With GGA-PBE, we obtain for CsCrP₂Te₇ [C2, #5] a total magnetic moment per atom of 0.3 μ_B/atom.
Calculations on GaAlPAs [P3m1, #156] (biaxially strained by +1% in the (0001) plane) with DFT-LDA yield a reciprocal of the direction-averaged inverse hole effective mass of 0.203 m₀, an E_strain of 2.394 meV/atom and a mean in-plane stress (negative in compression) of 1.824 GPa.